C at an interstitial site near the interface between (0001)-oriented 4H-SiC and its Al2O3 overlayer, 4.0 Å into the amorphous Al2O3 from interface 2, the C face, (000-1), of 4H-SiC against Al2O3, bonded to 1 Al + 2 O at charge +2, bonded to 5 Al at charge -4, Fermi level at the VBM of 4H-SiC, against graphite | DFT (r2SCAN) (remark: one site in one model; includes a wider rearrangement of the stack; not converged with the cell's size; not checked against measurements) | formation energy for a defect charge of -2: 7.14 eV
OH adsorbed on Ir(111) precovered with 2.9 PF3 per nm², 1.03 nm² cell | RPBE//rev-vdW-DF2 (remark: the same calculation in rev-vdW-DF2 missed its lab check on clean surfaces) | E_f (vs. H2O(g), H2(g)): 0.79 eV | change in adsorption energy relative to the clean surface (positive = weaker binding): 0.11 eV
Ir(PF3) on Si-terminated IrSi(011) (cell axes b < a < c) pre-covered with 10.2 P/nm², simulation cell of 1.57 nm² in the surface plane | optB88-vdW//rev-vdW-DF2 (remark: the same calculation in rev-vdW-DF2 missed its lab check on clean surfaces) | formation energy relative to Ir(s), HF(g), PH3(g) and H2(g): -2.91 eV | change in adsorption energy relative to the clean surface (positive = weaker binding): -0.33 eV
adsorbed H atom on Mo(110) in the presence of preadsorbed ethylcyclopentadienyl (2.3 nm⁻²), simulation cell of 1.75 nm² in the surface plane | r2SCAN+rVV10//rev-vdW-DF2 (remark: the same calculation in rev-vdW-DF2 missed its lab check on clean surfaces) | ΔEf (vs. H2(g)): -0.87 eV
interstitial O in amorphous In-Ga-Zn oxide (In:Ga:Zn = 2:1:2), at a site where it rests at charge 0 as a peroxide ion, with O bonded to Ga at 1.97 Å, In at 2.24 Å, and O bonded to Zn at 1.98 Å, Zn at 2.00 Å, Zn at 2.43 Å, Fermi level at the conduction band minimum, against ½O2 | DD-PBE0 (remark: a learned potential made the glass; not checked against measurements, and a related check on crystals missed; one site in one model; a lower form exists) | energy of formation for charge state -2: -1.58 eV
vacant As site close to the coherent, pseudomorphic In0.5Al0.5As/In0.5Ga0.5As(001) interface, 2.2 Å into the In0.5Al0.5As from interface 1, at a site bonded to 2 Al + 2 In, Fermi level at the VBM of In0.5Ga0.5As, against grey As | DFT (r2SCAN) (remark: one site in one model; not checked against measurements) | formation energy for a defect charge of +3: 3.86 eV | formation energy for a defect charge of +1: 2.77 eV | formation energy for a defect charge of 0: 3.35 eV | formation energy for a defect charge of -1: 3.83 eV
a-Ga-Zn-O (Ga:Zn = 2:1) containing an Cl_i defect, at a site where it rests at charge -1 as a chloride ion, with Cl bonded to Ga at 2.21 Å, Fermi level at the conduction band minimum, against ½Cl2 | hybrid DFT (HSE06) (remark: a learned potential made the glass; not checked against measurements; one site in one model) | energy of formation for charge state -1: -1.83 eV
Al(C2H5)Cl adsorbed on Al-terminated NiAl(100) | rev-vdW-DF2 (remark: this method missed its lab check) | formation energy relative to Al(s), CH4(g), HCl(g) and H2(g): -1.31 eV
interstitial C near the interface of SiO2 on the polar faces of 4H-SiC (model 3), 5.0 Å into the amorphous SiO2 from interface 2, the C face, (000-1), of 4H-SiC against SiO2, bonded to 1 O + 1 Si at charge +2, bonded to 1 O + 2 Si at charge -2, Fermi level at the VBM of 4H-SiC, against graphite | HISS (remark: one site in one model; includes a wider rearrangement of the stack; the defect moves or rebonds away from this site; not checked against measurements) | formation energy for a defect charge of -2: 13.38 eV
N vacancy near the interface of SiO2 on Si3N4 (model 2), 6.3 Å inside amorphous Si3N4 from interface 2, site with 3 bonds to Si, EF set at EV of amorphous Si3N4, exchange with N2 molecules | HISS (remark: one site in one model; the defect moves or rebonds away from this site; not converged with the cell's size; not checked against measurements) | formation energy for a defect charge of -2: 11.36 eV | formation energy for a defect charge of -3: 15.99 eV
SiH3SiH2SiH2 adsorbed on Si-terminated Mo3Si(110) precovered with 3.7 N(CH3)2 per nm², 1.35 nm² cell | RPBE//rev-vdW-DF2 (remark: the same calculation in rev-vdW-DF2 missed its lab check on clean surfaces; the layer rearranges into a higher form than its reference, and a lower one may exist; the search may have missed a lower arrangement of the layer) | E_f (vs. SiH4(g), H2(g)): -0.18 eV
OH adsorbed on Ru/Si-terminated CsCl-type RuSi(110) precovered with 10.3 O per nm², 0.97 nm² cell | optB88-vdW//rev-vdW-DF2 (remark: the same calculation in rev-vdW-DF2 missed its lab check on clean surfaces; the surface itself rearranges; the layer rearranges into a lower form than its reference; may include a further rebuilding of the surface) | E_f (vs. H2O(g), H2(g)): -1.00 eV | change in adsorption energy relative to the clean surface (positive = weaker binding): -0.41 eV
a-In-Ga-O (In:Ga = 2:1) containing an Cl_i defect, site where the -1 charge state is a chloride anion, Cl coordinated to one Ga at 2.28 Å and two In at 2.78 and 2.86 Å, EF at the conduction band edge, with respect to 1/2 Cl2 | DFT (r2SCAN) (remark: a learned potential made the glass; not checked against measurements; one site in one model) | energy of formation for charge state -1: -0.34 eV
interstitial Si near the interface of HfO2/SiO2 on Si(001), 2.5 Å into the amorphous HfO2 from interface 2, the first interface of SiO2 with HfO2, bonded to 1 Hf + 3 O at charge +2, bonded to 1 Hf + 3 O at charge 0, Fermi level at the VBM of Si, against Si | HISS (remark: one site in one model; includes a wider rearrangement of the stack; not converged with the cell's size; not checked against measurements) | formation energy for a defect charge of +2: -0.89 eV
adsorbed CH2OH on Ru(10-15) bearing 2.2 preadsorbed trimethylenemethane (tmm) units per nm², 1.35 nm² cell, tmm: trimethylenemethane | optB88-vdW//rev-vdW-DF2 (remark: the same calculation in rev-vdW-DF2 missed its lab check on clean surfaces; the layer rearranges into a lower form than its reference; the search may have missed a lower arrangement of the layer) | formation energy referenced to gas-phase CH4, H2O and H2: 0.77 eV | change in adsorption energy relative to the clean surface (positive = weaker binding): 0.43 eV
atomic H adsorbed on Ni/Si-terminated NiSi(111) precovered with 8.6 CO per nm², simulation cell of 1.16 nm² in the surface plane | optB88-vdW//rev-vdW-DF2 (remark: the same calculation in rev-vdW-DF2 missed its lab check on clean surfaces; the surface itself rearranges) | ΔEf (vs. H2(g)): -0.37 eV | change in adsorption energy relative to the clean surface (positive = weaker binding): 0.24 eV
C2 adsorbed on Si/Ti-terminated Ti5Si3(0001) | r2SCAN+rVV10//rev-vdW-DF2 (remark: the same calculation in rev-vdW-DF2 missed its lab check; run without spin, with rev-vdW-DF2's change with spin added; the program warned about an electronic state; an adsorbed atom has sunk below the surface) | E_f (vs. CH4(g), H2(g)): 1.07 eV
Si(CH3)2(OC(CF3)(CHC(CF3)(O)))/Cu(111) adsorption system | r2SCAN+rVV10//rev-vdW-DF2 (remark: the same calculation in rev-vdW-DF2 missed its lab check) | formation energy, gas references CH4, SiH4, H2O, HF and H2: 9.02 eV
one N atom replacing one O atom in amorphous In-Ga-Zn oxide (In:Ga:Zn atomic ratio 3:1:1), O site, original bond lengths 1.92 Å (Zn), 2.06 Å (In), 2.08 Å (In), Fermi energy at the CBM, relative to ½N2 and ½O2 | hybrid DFT (HSE06) (remark: a learned potential made the glass; not checked against measurements, and a related check on crystals missed; one site in one model; includes a lasting rearrangement of the glass) | energy of formation for charge state +1: 4.86 eV
Al(CH3CH(CH2)CH3)(CH3)(ads) on Al-terminated ZrAl3(110) in the D0₂₃ structure | RPBE//rev-vdW-DF2 (remark: the same calculation in rev-vdW-DF2 missed its lab check; some starts fell apart, so it may be short-lived) | E_form (ref. Al(s), CH4(g), H2(g)): 3.73 eV
vacant Si site near the boundary between Si3N4 and a Si(111) substrate, 4.6 Å past interface 1 into silicon, position bonded to 4 Si, electron chemical potential at the Si VBM, atomic chemical potential from Si | HISS (remark: one site in one model; a nearby site is lower; a lower state of another sort isn't counted; not converged with the cell's size; not checked against measurements) | formation energy for a defect charge of -2: 6.93 eV
Mo(PF3)5 adsorbed on Si-terminated Mo5Si3(110) | RPBE//rev-vdW-DF2 (remark: the same calculation in rev-vdW-DF2 missed its lab check) | formation energy relative to Mo(s), HF(g), PH3(g) and H2(g): -5.58 eV
SiH2CH3 on the Si-terminated (112) surface of tetragonal WSi2 bearing 4.8 CH3 species per nm², simulation cell of 1.24 nm² in the surface plane | RPBE//rev-vdW-DF2 (remark: the same calculation in rev-vdW-DF2 missed its lab check on clean surfaces; the surface itself rearranges) | formation energy referenced to gas-phase CH4, SiH4 and H2: 1.21 eV
Zn_Al defect near the interface between amorphous Al2O3 and the amorphous InGa3Zn2O8 beneath it, 0.2 Å into the amorphous InGa3Zn2O8 from interface 1, at a site bonded to 5 O, Fermi level at the VBM of amorphous InGa3Zn2O8, against hcp Zn and fcc Al | DFT (r2SCAN) (remark: one site in one model; not checked against measurements) | formation energy for a defect charge of 0: 6.14 eV | formation energy for a defect charge of -1: 6.31 eV